Computed values

We ran optB88-vdW//rev-vdW-DF2 on Ta(CH3)3Cl2 adsorbed on Al-terminated Al3Ta(110) precovered with 17.9 Ta per nm² (cell cross-section 1.4 nm^2) (remark: the same calculation in rev-vdW-DF2 missed its lab check on clean surfaces; it may split as it lands) and found that its adsorption energy (negative values indicate binding) is -5.35 eV.
We ran r²SCAN+rVV10 on EtSH adsorbed on hydroxylated tetragonal SrTiO3(001), SrO-ended, with 3.3 OH that bridge two Sr and 3.3 lattice OH per nm² (molecular adsorption, coverage 0.83 nm⁻²) (remark: not checked against measurements; the real surface's reconstruction is left out; the surface is metastable, as it has a lower form; at best metastable, as a reacted form is lower in r2SCAN+rVV10) and found that its E_ads (negative for stable adsorption) is -0.82 eV.
When Al(CH3)F2* on Al/Ru-terminated RuAl(110) is calculated with rev-vdW-DF2 (remark: this method missed its lab check), the adsorption energy (negative values indicate binding) is -1.70 eV and the formation energy taking Al(s), CH4(g), HF(g) and H2(g) as the reference states is -3.75 eV.
When Rh(CH2CHCH2)(CO)2 on Si-terminated MnP-type RhSi(011) (cell axes b < a < c) pre-covered with 7.6 Cl/nm² (cell cross-section 1.58 nm^2) is calculated with rev-vdW-DF2 (remark: this method missed its lab check on clean surfaces; the layer rearranges into a higher form than its reference, and a lower one may exist), the adsorption energy (negative values indicate binding) is -1.24 eV and the ΔΔE_ads vs. clean surface (positive = weaker binding) is 1.59 eV.
We ran RPBE-D3//r²SCAN+rVV10 on MeOH adsorbed on Si(111), with one F on each top Si atom (molecular adsorption, coverage 0.87 nm⁻²) (remark: not checked against measurements; an idealized termination) and found that its E_ads (negative for stable adsorption) is -0.15 eV.
When HCN_ads on iridium (100) is calculated with RPBE//rev-vdW-DF2 (remark: the same calculation in rev-vdW-DF2 missed its lab check), the adsorption energy (negative values indicate binding) is -1.49 eV and the formation energy taking CH4(g), NH3(g) and H2(g) as reference states is 1.72 eV.
When CO adsorbed on Mo(321) already carrying 18.9 O adatoms per square nanometre (cell cross-section 1.11 nm^2) is calculated with RPBE//rev-vdW-DF2 (remark: the same calculation in rev-vdW-DF2 missed its lab check on clean surfaces; the surface itself rearranges; the layer rearranges into a higher form than its reference, and a lower one may exist; an adsorbed state may be short-lived; the layer has a lower arrangement that the search missed; may include a further rebuilding of the surface), the adsorption energy (negative values indicate binding) is -0.86 eV and the ΔΔE_ads vs. clean surface (positive = weaker binding) is 0.73 eV.
When dicobalt hexacarbonyl tert-butylacetylene adsorbed on hydroxylated bixbyite In2O3(111), with 3.4 bridging OH per nm² (molecular adsorption, coverage 0.56 nm⁻²) is calculated with rev-vdW-DF2//r²SCAN+rVV10 (remark: not checked against measurements; a bond of the surface opens), the E_ads (negative for stable adsorption) is -0.77 eV.
We ran rev-vdW-DF2//r²SCAN+rVV10 on WF6 adsorbed on amorphous Si3N4 with 4.3 F and 4.3 NH per nm² (molecular adsorption, coverage 0.86 nm⁻²) (remark: not checked against measurements; one small patch, and a learned potential made the glass; the surface is metastable, as it has a lower form; at best metastable, as a reacted form is lower in r2SCAN+rVV10) and found that its E_ads (negative for stable adsorption) is -0.25 eV.
We ran optB88-vdW//rev-vdW-DF2 on SiH4 on Co/Si-terminated CoSi(100) in the presence of preadsorbed silicon (13.7 × 10¹⁴ atoms/cm²) (cell cross-section 1.17 nm^2) (remark: the same calculation in rev-vdW-DF2 missed its lab check on clean surfaces) and found that its adsorption energy (negative values indicate binding) is -0.33 eV.
When CH3NC(CH3)NCH2* on Co/Si-terminated CoSi2(110) is calculated with optB88-vdW//rev-vdW-DF2 (remark: the same calculation in rev-vdW-DF2 missed its lab check), the adsorption energy (negative values indicate binding) is -3.41 eV and the formation energy taking CH4(g), NH3(g) and H2(g) as reference states is 2.62 eV.
We ran rev-vdW-DF2 on MoO2Cl2 adsorbed on Si-terminated Mo3Si(110) precovered with 5.9 I per nm² (cell cross-section 1.35 nm^2) (remark: this method missed its lab check on clean surfaces) and found that its adsorption energy (negative values indicate binding) is -0.66 eV.
When HBr adsorption on AlN(10-10) bearing Al–NH2 and N–H terminations, one per top atom (molecular adsorption, coverage 1.08 nm⁻²) is calculated with HSE06-D3//r²SCAN+rVV10 (remark: not checked against measurements; at best metastable, as a reacted form is lower in r2SCAN+rVV10), the E_ads (negative for stable adsorption) is -0.28 eV.
We ran r²SCAN+rVV10 on RuCp2 adsorbed on bare rutile GeO2(110) (molecular adsorption, coverage 0.93 nm⁻²) (remark: not checked against measurements; depends on the slab's thickness) and found that its E_ads (negative for stable adsorption) is -1.12 eV.
We ran optB88-vdW//rev-vdW-DF2 on AlClI2 adsorbed on Al/Cu-terminated θ-CuAl2(101) (remark: the same calculation in rev-vdW-DF2 missed its lab check; some starts fell apart, so it may be short-lived) and found that its adsorption energy (negative values indicate binding) is -1.89 eV and its formation energy taking Al(s), HCl(g), HI(g) and H2(g) as the reference states is -4.95 eV.
We ran r²SCAN+rVV10//rev-vdW-DF2 on Ru(MeCp)2 adsorbed on Ru(0001) precovered with 7.5 NH per nm² (cell cross-section 1.59 nm^2) (remark: the same calculation in rev-vdW-DF2 missed its lab check on clean surfaces; the layer has a lower arrangement that the search missed) and found that its adsorption energy (negative values indicate binding) is -1.19 eV.
We ran r²SCAN+rVV10 on BCl3 on Ge(111) terminated by one Cl atom per surface Ge atom (molecular adsorption, coverage 0.80 nm⁻²) (remark: not checked against measurements) and found that its E_ads (negative for stable adsorption) is -0.28 eV.
When Al(CH2CHCH2)I2 adsorbed on Al-terminated Ni2Al3(10-11) is calculated with RPBE//rev-vdW-DF2 (remark: the same calculation in rev-vdW-DF2 missed its lab check), the adsorption energy (negative values indicate binding) is -1.98 eV and the formation energy taking Al(s), CH4(g), HI(g) and H2(g) as the reference states is -0.16 eV.
When Mo(CO)6 adsorbed on an α-cristobalite SiO2(101) slab carrying 4.9 F per nm² (molecular adsorption, coverage 0.61 nm⁻²) is calculated with rev-vdW-DF2//r²SCAN+rVV10 (remark: not checked against measurements), the E_ads (negative for stable adsorption) is -0.39 eV.
When W(NtBu)2(NMe2)2 adsorbed on bare rutile SnO2(110) (molecular adsorption, coverage 0.58 nm⁻²) is calculated with r²SCAN+rVV10 (remark: not checked against measurements; partly dissociated, with a bond stretched by over 18%; the gap nearly closes, so it's sensitive to the cell and method; depends on the slab's thickness), the E_ads (negative for stable adsorption) is -3.00 eV.
When ZrCl4-adsorbed fluorinated α-Al2O3(0001) slab with 5.1 terminal and 5.1 bridging F per nm² (molecular adsorption, coverage 0.73 nm⁻²) is calculated with HSE06-D3//r²SCAN+rVV10 (remark: not checked against measurements), the E_ads (negative for stable adsorption) is -1.21 eV.
When Mo(CO)6 adsorbed on hydroxylated wurtzite ZnO(0001), with 5.6 bridging OH per nm² (coverage 0.92 per nm², intact) is calculated with r²SCAN+rVV10 (remark: not checked against measurements; the slab has an unscreened polarization field; a bond of the surface opens), the E_ads (negative for stable adsorption) is -1.51 eV.
We ran r²SCAN+rVV10//rev-vdW-DF2 on SiCl4 adsorbed on Si-terminated IrSi(011) (axes b < a < c) carrying 10.2 preadsorbed P per nm² (cell cross-section 1.57 nm^2) (remark: the same calculation in rev-vdW-DF2 missed its lab check on clean surfaces) and found that its adsorption energy (negative values indicate binding) is -0.38 eV and its ΔΔE_ads vs. clean surface (positive = weaker binding) is 0.14 eV.
We ran rev-vdW-DF2 on AlH2(CH3O) on the Al-terminated (110) surface of D0₂₃ ZrAl3 (remark: this method missed its lab check) and found that its adsorption energy (negative values indicate binding) is -2.51 eV and its formation energy taking Al(s), CH4(g), H2O(g) and H2(g) as the reference states is -1.26 eV.